DFT results

At the ωB97M-V//ωB97X-D3(BJ) level, gaseous Zr(NMe2)3(SMe) (name: tris(dimethylamido)(methanethiolato)zirconium) shows a cation relaxation energy (E_relaxed − E_neutral geometry) of -0.73 eV.

At the PBEsol on HSE06 geometries level, C(O)-Sc(Hf) in HfO₄Zr [Pc] (polar orthorhombic phase, Hf and Zr in alternate (001) planes, charge 0, spin 1/2, on the O site with 2 Hf and 1 Zr at a mean 2.11 Å, about C1 symmetry, nucleus: C with 1 O at 1.39 Å, 1 Hf at 2.23 Å, 1 Sc at 2.26 Å and 2 Zr at 2.36 to 2.60 Å, part of the defect and with the most spin) (remark: this charge is never the stable one) shows a ¹³C isotropic hyperfine parameter a_iso of 33.8 MHz, a ¹³C anisotropic hyperfine parameter b (A∥ = a + 2b) of 52.7 MHz and a Voronoi atomic spin population ρ of 0.557 electrons.

At the HSE06 ΔSCF on r2SCAN+rVV10 geometries level, a C atom (bonded to H and 2 C; one of 3 alike) of intact adsorbed pyridine on hexagonal La₂O₃(0001) hydroxylated to 10.0 OH groups/nm² (at a coverage of 0.83/nm²) (remark: its lab check passed, but had no case like this; one of several forms of this termination; the surface is metastable, as it has a lower form; a little less sure, as it converged slowly) shows a C 1s core-level binding energy (CLBE, from the surface's pre-adsorption vacuum level, aligned to one measured peak) of 289.92 eV.

At the r2SCAN+rVV10 level, the band of the rock of NH2 bonded to Si (5 modes per cell) at the reacting site before the step Ru(dmbd)(CO)3 → Ru(dmbd)(CO)2* + CO (dmbd = 2,3-dimethylbutadiene) on β-Si₃N₄(0001) with 6.0 NH₂/nm² and 6.0 NH/nm² (slab model with a cell area of 1.5 nm²) (remark: such values missed their lab check in r2SCAN+rVV10) shows a lowest harmonic frequency in the band of 870 1/cm, a harmonic wave number of the uppermost mode in the band of 909 1/cm, a harmonic vibrational frequency for an electric field normal to the surface of 902 1/cm and a harmonic wavenumber for an electric field parallel to the surface of 878 1/cm.

According to r2SCAN+rVV10, SiH2(NEt2)2 adsorbed on a free monolayer of h-BN (adsorbed as the whole molecule, 0.74 per square nanometre) has a total Bader charge summed over the adsorbate atoms, net of nuclear charge of -0.01 e and a ΔE_vac on adsorption of 0.26 eV.

At the rev-vdW-DF2 level, the band of the umbrella of CH3 bonded to In (2 modes per cell) at the reacting site after the step O-SiMe3* + InMe3 → O-InMe2* + SiMe4 (earlier: SiMe3(NMe2) binds at O-H and loses NMe2 as HNMe2) on low-cristobalite SiO₂(101) (single-silanol coverage: 4.9 nm⁻²) (slab model with a cell area of 1.6 nm²) (remark: not checked against measurements; the product may have lower forms) shows an out-of-plane IR intensity per cell of 0.5 km/mol.

According to r2SCAN+rVV10, Na/Y co-doped rocksalt ZnO with 25% Na and 25% Y on the cation sites (σ = 0, single SQS configuration, Zn₂₄Na₁₂Y₁₂O₄₈) has an effective CN of O of 5.0 and an average length of bonds to O of 2.192 Å.

According to hybrid DFT (HSE06), an N vacancy with added F near the Al₂O₃/GaN(0001) interface (1.5 Å deep in GaN, interface 1, Ga-face (0001) GaN/Al₂O₃) (remark: one site in one model; a metastable level; its depth differs with its charge; this method missed its lab check) has a thermodynamic charge-state transition energy (+1/0) from the valence band top of GaN of 1.81 eV.

At the RPBE//rev-vdW-DF2 level, the reaction Mo(NH3)Br* → Mo(HBr)(NH2)* on Mo/N-terminated β-Mo2N(001) (remark: this method puts whole depositions too far uphill) shows an energy of reaction with all species adsorbed separately of 1.58 eV.

According to r2SCAN on r2SCAN+rVV10 geometries, a Si atom (in a molecule with no bond to the surface; bonded to N and 3 C; one of 2 alike) of intact adsorbed SiMe3(NHSiMe3) on dimerized Si(100) (2×1) fully covered by OH/H pairs, one per dimer, with the OH groups in line along one side of the row (at a coverage of 0.85/nm²) (remark: the surface is metastable, as it has a lower form) has an atoms-in-molecules (AIM) charge on Si in the ground state of 2.86 e, a QTAIM charge of Si in the presence of the core hole, including the hole's charge of 2.09 e, a ΔN_Bader of the adsorbate (core-hole state minus ground state, overestimates charge transfer) of 0.07 and a difference between the highest and lowest initial-state Si 2p3/2 shifts of like atoms of 0.07 eV.

At the HSE06 (relaxed in HSE06) level, hydrogen interstitial defect in amorphous In-Ga-Sn oxide of metal composition In:Ga:Sn = 4:1:1 (remark: a learned potential made the glass; not checked against measurements; the RPA puts such levels lower in energy; some of its traps are shallow in r2SCAN, and may ionise in a larger cell) shows an inter-sample standard deviation of the +1/-1 thermodynamic charge transition level, between the lowest-energy sites of each charge state of 0.25 eV.

At the r2SCAN+rVV10 level, the Pt(Ge) defect in Ge₄S₃Se [P1̄] (ordered alloy, 2i site coordinated by 2 S and 1 Se, mean distance 2.48 Å) shows a d_NN(Pt–Ge) at q = -4 of 2.36 Å and a Pt off-site displacement, q = -4 of 0.22 Å.

According to HSE06 on r2SCAN geometries, an O atom (bonded to 2 In and 2 Ga; 3.71 Å from the defect) at an O vacancy holding one H (charge -1; as H on metal; the missing O was bonded to 3 Ga; nearest metals Ga at 1.7 Å, Ga at 2.0 Å, Ga at 2.2 Å, Ga at 3.0 Å and Zn at 3.3 Å) in a-InGaZnO₄ (cooling rate 3 K/ps) (remark: such values missed their lab check; a learned potential made the glass; metals trap two of the electrons, and in HSE06 such forms are almost never as stable as charge +1) has a ¹⁷O QCC (C_Q) of 3.33 MHz.

According to rev-vdW-DF2, Al(Me-amd)I adsorbed on Al/Cu-terminated θ-CuAl2(101) (Me-amd: N,N'-dimethylacetamidinate) (remark: this method missed its lab check) has a formation energy referenced to solid Al and gas-phase CH₄, NH₃, HI and H₂ of 1.06 eV.

At the HSE06-D3(BJ)//r2SCAN+rVV10 with a ωB97M-V cluster correction level, the reaction O-H* + WF6 → O-WF5* + HF (first ligand exchange) on Si0.5Ge0.5(100), with OH on each dimer's Si and H on its Ge, on alternate sides of the row (1.22 nm² cell) (remark: not checked against measurements; one random arrangement of the alloy) shows an energy of adsorption before reaction, with negative values for bound states of -0.64 eV, an energy of reaction between isolated reactants and isolated products of -0.75 eV, a reaction energy from separated reactants to adsorbed products, before desorption of -1.18 eV and an energy of desorption of the gaseous product of 0.44 eV.

According to hybrid DFT (HSE06), the Mn(Al) defect in 2H-AlN (charge -1, spin 5/2, about C3v symmetry, nucleus: N with 3 Al at 1.84 to 1.85 Å and 1 Mn at 2.08 Å, 2.08 Å from the atom with the most spin) has a ¹⁴N principal hyperfine coupling constant (smallest in magnitude) of 0.85 MHz, a ¹⁴N principal hyperfine coupling constant (middle by magnitude) of 0.85 MHz, an A(¹⁴N) principal value (largest in magnitude) of 1.55 MHz and a core polarisation term of the ¹⁴N isotropic HFCC of -0.34 MHz.